| formula | system | theory | shortest bond from adsorbate O to surface Y [Å] | shortest bond from adsorbate Ti to surface O [Å] | largest change in Ti-O bond length on adsorption [Å] | largest change in C-O bond length on adsorption [Å] |
|---|---|---|---|---|---|---|
| Ti(OiPr)4 adsorbed on bare bixbyite Y2O3(111) | coverage 0.52 per nm², intact | r2SCAN+rVV10 | 2.38 | 1.92 | 0.154 | 0.011 |